When nickel monosilicide in Pmmn (at 8 GPa) is calculated with GFN1-xTB (tight binding) (remark: doubtful: it relaxed to a cell whose proportions differ from the given one's by over 8%), the softest optical mode frequency at q = 0 (negative if unstable) is 97.17 1/cm.
We ran PET-OMAD-S+D3(BJ) (machine-learned potential) on a 2D sheet of MgCdCl4 (in-plane uniaxial ε = +2%, ⊥ shortest lattice translation) and found that its softest optical mode frequency at q = 0 (negative if unstable) is 67.41 1/cm.
When W3MoO12 in P4 is calculated with PBE, the softest optical mode frequency at q = 0 (negative if unstable) is -225.9 1/cm.
When ScLuAl2O6 in I-42m is calculated with MACE-MPA-0 (machine-learned potential), the softest optical mode frequency at q = 0 (negative if unstable) is -263.1 1/cm.
We ran PET-OMat-S (machine-learned potential) on InGaNAs in R3m and found that its softest optical mode frequency at q = 0 (negative if unstable) is 31.41 1/cm.
When HfTiZr2O8 in Immm (keeping the HfTiGe2O8 lattice) is calculated with r2SCAN, the softest optical mode frequency at q = 0 (negative if unstable) is -173.1 1/cm.
We ran PBEsol on Mg2SeTe in R3m and found that its softest optical mode frequency at q = 0 (negative if unstable) is 44.07 1/cm.
We ran MACE-MPA-0 (machine-learned potential) on Hf4Pt3NiGe4 in R3m and found that its softest optical mode frequency at q = 0 (negative if unstable) is 45.35 1/cm.
We ran MACE-MPA-0 (machine-learned potential) on Sn3HfO8 in R-3 and found that its softest optical mode frequency at q = 0 (negative if unstable) is -113.5 1/cm.
When Sc2GeSiO7 in Cm is calculated with MACE-MPA-0 (machine-learned potential), the softest optical mode frequency at q = 0 (negative if unstable) is 91.63 1/cm.
We ran PBEsol on Ga4P2AsSb in R3m and found that its softest optical mode frequency at q = 0 (negative if unstable) is 39.08 1/cm.
We ran PBEsol on InGaNSb in R3m and found that its softest optical mode frequency at q = 0 (negative if unstable) is 57.03 1/cm.
We ran PBEsol on Al5PAs4 in R3m (-1% biaxial strain in the (0001) plane) and found that its softest optical mode frequency at q = 0 (negative if unstable) is 51.12 1/cm, its average high-frequency dielectric constant is 9.231, its orientationally averaged refractive index in the long-wavelength limit is 3.038 and its birefringence (n_e − n_o) is 0.014.
We ran r²SCAN+D3(BJ)-ATM on AlGaP2 in P3m1 and found that its softest optical mode frequency at q = 0 (negative if unstable) is 95.63 1/cm, its average high-frequency dielectric constant is 8.293 and its orientationally averaged refractive index in the long-wavelength limit is 2.880.
We ran PET-OMAD-S (machine-learned potential) on AuPS4 in I-4 (remark: doubtful: it relaxed to a cell whose proportions differ from the given one's by over 8%) and found that its softest optical mode frequency at q = 0 (negative if unstable) is 83.10 1/cm.
When AlIn3P4 in P-43m (+2% uniaxial strain along [110], other dimensions held) is calculated with PBEsol, the softest optical mode frequency at q = 0 (negative if unstable) is 66.17 1/cm.
We ran MACE-MPA-0 (machine-learned potential) on NbMoN2 in P-6m2 and found that its softest optical mode frequency at q = 0 (negative if unstable) is 86.86 1/cm.
We ran r²SCAN+rVV10 on HfTiS4 in P-3m1 and found that its softest optical mode frequency at q = 0 (negative if unstable) is 31.55 1/cm.
We ran PET-OMAD-S+D3(BJ) (machine-learned potential) on In3GaTe4 in Cm and found that its softest optical mode frequency at q = 0 (negative if unstable) is 29.13 1/cm.
When Al3NP2 in P3m1 (+3% biaxial strain parallel to (0001)) is calculated with r2SCAN, the softest optical mode frequency at q = 0 (negative if unstable) is 103.8 1/cm.
We ran LDA on a 2D sheet of zirconium nitride bromide (strained +1% along both in-plane axes) and found that its softest optical mode frequency at q = 0 (negative if unstable) is 43.47 1/cm.
When Si2GeSn in P-4m2 (-1% biaxial strain in the (110) plane) is calculated with r2SCAN, the softest optical mode frequency at q = 0 (negative if unstable) is 84.75 1/cm.
When LuBi2O4Cl in P4/mmm (biaxially strained by -1.5% in the (001) plane, cell otherwise fixed) is calculated with PBE, the softest optical mode frequency at q = 0 (negative if unstable) is 56.86 1/cm and the average high-frequency dielectric constant is 5.463.
When ferroelectric LN in R3c (uniaxial [11-20] strain of -0.5%) is calculated with PET-OMAD-S (machine-learned potential), the softest optical mode frequency at q = 0 (negative if unstable) is 156.9 1/cm.